LiNiCdIn (space group F-43m) by PET-OMat-S (machine-learned potential) → formation energy -0.2 eV per atom
trigonal GaIn2P3 (space group P3m1) by optB88-vdW (remark: doubtful: it includes the strain energy of another functional's geometry) → formation energy -0.2 eV per atom
tetragonal TiHfN2 (space group P4/mmm) by DFT-PBE (remark: doubtful: it includes the strain energy of another functional's geometry) → formation energy -1.7 eV per atom
rhombohedral NbTaLiNaO6 (space group R3) by DFT-PBEsol (remark: doubtful: it includes the strain energy of another functional's geometry) → formation energy -2.6 eV per atom
orthorhombic Al2In2CdZnO8 (space group Imm2) by DFT (r2SCAN) → formation energy -2.2 eV per atom
V3Mn3Sn2 (space group P-6m2) by DFT-PBE (remark: doubtful: it includes the strain energy of another functional's geometry) → formation energy 0.0 eV per atom
monoclinic Rh3LiNa2O6 (space group C2/m) by DFT (r2SCAN) → formation energy -1.4 eV per atom
alpha-cristobalite SiO2 (space group P41212) by DFT-PBE (remark: doubtful: it includes the strain energy of another functional's geometry) → formation energy -2.8 eV per atom; vs experiment: formation enthalpy = -215.95 kcal/mol (β-cristobalite, 298 K, low-temperature form, below 523 K)
trigonal BiIn2Te3 (space group P-3m1) by DFT-PBEsol → formation energy -0.2 eV per atom
trigonal Nb5TaCo2S12 (space group P321) by DFT-PBE (remark: doubtful: it includes the strain energy of another functional's geometry) → formation energy -1.0 eV per atom
tetragonal Ga2InAlSb4 (space group P-42m) by DFT-PBEsol → formation energy -0.1 eV per atom
stannite-type GaZn2CuS4 by SevenNet-0 (machine-learned potential) → formation energy -0.7 eV per atom
CdPbSn2Cl8, sheet by SevenNet-l3i5 (machine-learned potential) → formation energy -1.1 eV per atom
monoclinic MoTi3Hf2N6 (space group Cm) by PET-OMat-S (machine-learned potential) → formation energy -1.5 eV per atom
trigonal Ta6C2N (space group P312) by PET-MAD-S 1.6 (machine-learned potential) → formation energy -0.8 eV per atom
tetragonal Zn2InCd3Pt2 (space group I4mm) by PET-MAD-S 1.6 (machine-learned potential) → formation energy -0.2 eV per atom
orthorhombic NiCoB (space group Ima2) by DFT-PBEsol → formation energy -0.3 eV per atom
SiSn (space group Imm2) by DFT (r2SCAN) → formation energy 0.2 eV per atom
Ta2W2CN3 (space group P3m1) by DFT (r2SCAN) (remark: doubtful: it includes the strain energy of another functional's geometry) → formation energy -0.7 eV per atom
tetragonal VS2 (space group P4_2/mnm) by DFT-PBEsol → formation energy -0.8 eV per atom
trigonal HfCu2P2 (space group P-3m1) by DFT-PBE (remark: doubtful: it includes the strain energy of another functional's geometry) → formation energy -0.6 eV per atom
monoclinic Pt4Sn4S8Te3Se5 (space group Cm) by DFT (LDA) (remark: doubtful: it includes the strain energy of another functional's geometry) → formation energy -0.4 eV per atom
monoclinic Al2Ga2GeO8 (space group C2/m) by r2SCAN+D3(BJ) (remark: doubtful: it includes the strain energy of another functional's geometry) → formation energy -2.5 eV per atom
monoclinic AlSc4YN6 (space group Pm) by DFT-PBE → formation energy -1.7 eV per atom